Computed values

formula	symmetry	system	theory	remark	result
polar orthorhombic (Pca21) ZrO2 with Y on 6.25% of the cation sites, compensating vacancies on 1.56% of the O sites and uncompensated vacancies on 3.12% of the O sites	-	stress-free, one quasi-random Zr30Y2O61 cell	GGA-PBEsol	not checked against measurements	mean static relative permittivity at constant strain 27.1; ⟨ε∞⟩ 5.94; ε11^S (static, a = long axis) 23.2; ε22^S (static) 28.7; static dielectric constant along the polar c axis at fixed strain 29.4
TiB2	P6/mmm, hexagonal	vacancy-mediated migration of Si, substitutional on the Ti site, paired with V_Ti	RPBE on r2SCAN geometries	not checked against measurements; an upper bound; activation energies built on it missed their lab check	in-plane migration barrier, (001) plane 4.57 eV; upper bound on the 3D migration barrier 8.53 eV; energy of the highest solute–vacancy exchange transition state above the lowest-energy solute–vacancy pair 0.19 eV
nitrogen impurity at the CSL Σ3 (112)[1-10] symmetric tilt boundary in face-centred cubic rhodium	-	optimal segregation site, A = 0.71 nm² per solute atom	r²SCAN	-	distance from the N solute to the nearest Rh atom 1.95 Å; net atomic charge of the N solute (Bader) -0.85 e; nitrogen solute atomic volume from Voronoi analysis 10.1 Å³
low-density amorphous InGaZnO4 (4.75 g/cm³)	-	O atom (neighbours Zn at 1.91 Å (which has 3 O), In at 2.10 Å (5 O), In at 2.10 Å (4 O); 2.87 Å from the defect) at an O vacancy (charge 0; the missing O was bonded to 2 In, 1 Ga and 1 Zn; nearest metals Zn at 1.8 Å, Ga at 1.9 Å, In at 2.6 Å, In at 2.6 Å and Ga at 3.3 Å)	r²SCAN	not checked against measurements; a learned potential made the glass; with the core hole its sign may differ	initial-state chemical shift of the O 1s binding energy from its mean in the defect-free film 0.51 eV; initial-state oxygen 1s core-electron binding energy minus that of the same atom without the defect 0.54 eV
alpha-quartz SiO2	-	B at the Si position adjacent to Zr at the Si position, charge -1, atom: B with 4 O at 1.46 to 1.49 Å, part of the defect	r²SCAN	-	ground-state Bader charge of B 2.41 e
the gas-phase dissociation BMe2Br⁻ → BMe2 + Br⁻	-	-	ωB97M-V//ωB97X-D3(BJ)	not checked against measurements; the ion is at best metastable	dissociation energy at 0 K 1.02 eV
tetragonal (P42/nmc) HfO2 with In on 6.25% of the cation sites and Nb on 6.25% of the cation sites	-	stress-free, one quasi-random Hf28In2Nb2O64 cell	r2SCAN+rVV10	the tetragonal cell is distorted, and is tetragonal only on average	average Born effective charge of In 3.58 e; average Born effective charge of Hf 5.26 e; average Born effective charge of Nb 6.06 e; average Born effective charge of O -2.60 e
aqueous ZrF3-OZr(OH)3 + H3PO4 reaction (Zr–O cleavage, ZrO2 cluster model)	-	3 additional explicit water molecules, 1 M etchant, pathway in which the metal first binds the incoming group	LC-ωPBE-D3(BJ)/SMD//B3LYP-D4	this method missed its lab check; includes the metal's uptake of water; the metal may hold too few waters; forms with a further bridge, which can be much lower, were left out	G_rel of intermediate 3 (bond intact, new non-H2O ligand on metal, zero at separated reactants, 25 °C) -141.8 kJ/mol; ΔG(isolated reactants → Zr–O cleavage TS4) at 25 °C -80.3 kJ/mol; ΔG of the product complex vs. separated reactants (25 °C) -88.3 kJ/mol